rhombohedral Ba₃Pt₈Ga (R3m, rhombohedral) by r²SCAN -> Ba 5p electron count per atom (filled states) 5.9, occupied Ba 5p band center relative to the Fermi level -13.14 eV, Pt 5d electron count per atom (filled states) 9.1, occupied Pt 5d band center relative to the Fermi level -2.93 eV, Ga 4s electron count per atom (filled states) 1.6, occupied Ga 4s band center relative to the Fermi level -5.46 eV
orthorhombic LaCo₂PN (Cmcm, orthorhombic) by r²SCAN -> P 3p electron count per atom (filled states) 3.7, occupied P 3p band center relative to the Fermi level -4.66 eV, N 2p electron count per atom (filled states) 4.0, occupied N 2p band center relative to the Fermi level -3.66 eV
tetragonal Sr₂Pt₃AlGe₄ (P4̄m2, tetragonal) by r²SCAN -> Pt 5d electron count per atom (filled states) 9.1, occupied Pt 5d band center relative to the Fermi level -3.72 eV, Al 3p electron count per atom (filled states) 2.1, occupied Al 3p band center relative to the Fermi level -4.31 eV, Ge 4s electron count per atom (filled states) 1.5, occupied Ge 4s band center relative to the Fermi level -8.94 eV
trigonal KPaV₂O₈ (P3̄m1, trigonal) by r²SCAN -> V 3d electron count per atom (filled states) 2.9, normalized first moment of the occupied V 3d projected density of states about the VBM -2.65 eV, O 2p electron count per atom (filled states) 4.7, normalized first moment of the occupied O 2p projected density of states about the VBM -1.72 eV
monoclinic Mn(H₂PO₄)₂·2H₂O (P2₁/c, monoclinic) by r2SCAN+U+rVV10 -> O 2p electron count per atom (filled states) 5.0, normalized first moment of the occupied O 2p projected density of states about the VBM -4.50 eV
triclinic C₁₅H₁₂AgF₃N₄O₃S (P1̄, triclinic) by r2SCAN+rVV10 -> Ag 4d electron count per atom (filled states) 9.8, normalized first moment of the occupied Ag 4d projected density of states about the VBM -1.86 eV, C 2p electron count per atom (filled states) 2.7, normalized first moment of the occupied C 2p projected density of states about the VBM -5.29 eV, O 2p electron count per atom (filled states) 4.8, normalized first moment of the occupied O 2p projected density of states about the VBM -3.87 eV
triclinic C₁₂H₁₂N₂O₂S (P1̄, triclinic) by r2SCAN+rVV10 -> N 2p electron count per atom (filled states) 3.2, normalized first moment of the occupied N 2p projected density of states about the VBM -4.73 eV, S 3p electron count per atom (filled states) 4.3, normalized first moment of the occupied S 3p projected density of states about the VBM -1.37 eV
TaV2Sn (P4/mmm) by r²SCAN -> Sn 5p electron count per atom (filled states) 3.1, occupied Sn 5p band center relative to the Fermi level -3.81 eV